DFT results

According to PBE0-D3(BJ), the gas-phase reaction Ga(OMe)3 + H2S → Ga(OMe)2(SH) + MeOH has a magnitude of the transition state's imaginary frequency of 480 cm-1, a S-H distance in the transition state (breaking bond) of 1.480 Å, a Ga-O distance in the transition state (breaking bond) of 1.868 Å, a O-H distance in the transition state (forming bond) of 1.466 Å and a Ga-S distance in the transition state (forming bond) of 2.487 Å. According to PBE0-D3(BJ), the gas-phase reaction Al(CH3)2I → Al(CH2)I + CH4 has a magnitude of the transition state's imaginary frequency of 1268 cm-1, a C-H distance in the transition state (breaking bond) of 1.67 Å, a Al-C distance in the transition state (breaking bond) of 2.18 Å and a C-H distance in the transition state (forming bond) of 1.335 Å. According to PBE0-D3(BJ), the gas-phase reaction RhI3 + NH3 → RhI2(NH2) + HI has a magnitude of the transition state's imaginary frequency of 396 cm-1, a N-H distance in the transition state (breaking bond) of 2.050 Å, a Rh-I distance in the transition state (breaking bond) of 2.746 Å, a I-H distance in the transition state (forming bond) of 1.647 Å and a Rh-N distance in the transition state (forming bond) of 1.942 Å. According to PBE0-D3(BJ), the gas-phase reaction Al(N(CH3)2)(C2H5)2 → AlH(C2H5)2 + CH3NCH2 has a magnitude of the transition state's imaginary frequency of 405 cm-1, a C-H distance in the transition state (breaking bond) of 1.891 Å, a Al-N distance in the transition state (breaking bond) of 2.019 Å and a Al-H distance in the transition state (forming bond) of 1.696 Å. According to PBE0-D3(BJ), the gas-phase reaction GaH2(nPr) → GaH + C3H8 has a magnitude of the transition state's imaginary frequency of 878 cm-1, a Ga-H distance in the transition state (breaking bond) of 1.562 Å, a Ga-C distance in the transition state (breaking bond) of 2.387 Å and a C-H distance in the transition state (forming bond) of 1.907 Å. At the PBE0-D3(BJ) level, the gas-phase reaction Ge(tBu)Cl3 → GeHCl3 + Me2C=CH2 shows a magnitude of the transition state's imaginary frequency of 791 cm-1, a C-H distance in the transition state (breaking bond) of 1.790 Å, a Ge-C distance in the transition state (breaking bond) of 2.134 Å and a Ge-H distance in the transition state (forming bond) of 1.647 Å. At the PBE0-D3(BJ) level, the gas-phase reaction Zn(C2H5)(dmap) → ZnH(C2H5) + CH3N(CH3)CH2C(CH3)O (dmap: 1-dimethylamino-2-propoxide) shows a magnitude of the transition state's imaginary frequency of 490 cm-1, a C-H distance in the transition state (breaking bond) of 1.725 Å, a Zn-O distance in the transition state (breaking bond) of 2.249 Å and a Zn-H distance in the transition state (forming bond) of 1.666 Å. At the PBE0-D3(BJ) level, the gas-phase reaction InH2(NH2) → InH + NH3 shows a magnitude of the transition state's imaginary frequency of 1325 cm-1, a In-H distance in the transition state (breaking bond) of 1.779 Å, a In-N distance in the transition state (breaking bond) of 2.208 Å and a N-H distance in the transition state (forming bond) of 1.624 Å. According to PBE0-D3(BJ), the gas-phase reaction Zr(tBu)Cl3 → ZrHCl3 + Me2C=CH2 has a magnitude of the transition state's imaginary frequency of 332 cm-1, a C-H distance in the transition state (breaking bond) of 1.763 Å, a Zr-C distance in the transition state (breaking bond) of 2.574 Å and a Zr-H distance in the transition state (forming bond) of 1.839 Å. At the PBE0-D3(BJ) level, the gas-phase reaction BH2(OtBu) → BH + tBuOH shows a magnitude of the transition state's imaginary frequency of 1272 cm-1, a B-H distance in the transition state (breaking bond) of 1.573 Å, a B-O distance in the transition state (breaking bond) of 1.472 Å and a O-H distance in the transition state (forming bond) of 1.057 Å. At the PBE0-D3(BJ) level, the gas-phase reaction WO(NMe2)4 → W(O)H(NMe2)3 + MeN=CH2 shows a magnitude of the transition state's imaginary frequency of 226 cm-1, a C-H distance in the transition state (breaking bond) of 1.805 Å, a W-N distance in the transition state (breaking bond) of 2.424 Å and a W-H distance in the transition state (forming bond) of 1.766 Å. At the PBE0-D3(BJ) level, the gas-phase reaction MoO2(tBu-amd)2 + NH3 → MoO2(NH2)(tBu-amd) + HtBu-amd (tBu-amd: N,N'-di-tert-butylacetamidinato) shows a magnitude of the transition state's imaginary frequency of 1032 cm-1, a N-H distance in the transition state (breaking bond) of 1.231 Å, a Mo-N distance in the transition state (breaking bond) of 3.225 Å, a N-H distance in the transition state (forming bond) of 1.343 Å and a Mo-N distance in the transition state (forming bond) of 2.151 Å. According to PBE0-D3(BJ), the gas-phase reaction Al(NiPr2)3 → AlH(NiPr2)2 + iPrN=CMe2 has a magnitude of the transition state's imaginary frequency of 518 cm-1, a C-H distance in the transition state (breaking bond) of 1.780 Å, a Al-N distance in the transition state (breaking bond) of 1.986 Å and a Al-H distance in the transition state (forming bond) of 1.691 Å. At the PBE0-D3(BJ) level, the gas-phase reaction Si(NiPr2)(OMe)3 → Si(NHiPr)(OMe)3 + propene shows a magnitude of the transition state's imaginary frequency of 876 cm-1, a C-H distance in the transition state (breaking bond) of 1.734 Å, a N-C distance in the transition state (breaking bond) of 1.639 Å and a N-H distance in the transition state (forming bond) of 1.122 Å. At the PBE0-D3(BJ) level, the gas-phase reaction SiH2I2 + NH3 → SiH2I(NH2) + HI shows a magnitude of the transition state's imaginary frequency of 388 cm-1, a N-H distance in the transition state (breaking bond) of 1.398 Å, a Si-I distance in the transition state (breaking bond) of 4.049 Å, a I-H distance in the transition state (forming bond) of 1.819 Å and a Si-N distance in the transition state (forming bond) of 1.769 Å. At the PBE0-D3(BJ) level, the gas-phase reaction ZrCl4 + H2O → ZrCl3(OH) + HCl shows a magnitude of the transition state's imaginary frequency of 454 cm-1, a O-H distance in the transition state (breaking bond) of 1.388 Å, a Zr-Cl distance in the transition state (breaking bond) of 2.802 Å, a Cl-H distance in the transition state (forming bond) of 1.417 Å and a Zr-O distance in the transition state (forming bond) of 2.021 Å.